Calculated properties

Formula	Space group	Case	Theory	Computed energy band gap [eV]
SnZn2Rh4Fe	P4/mmm, tetragonal	-	v2-sregTM	0.0
MnCs2F2Br4	I4/mmm, tetragonal	-	DFT (PBEsol)	0.5
TaSrO3	Pm-3m, cubic	lattice fixed to that of SrVO3	DFT (PBEsol)	0.0
ordered LaPtSi0.5Ge1.5	Amm2, orthorhombic	-	r2SCAN meta-GGA	0.0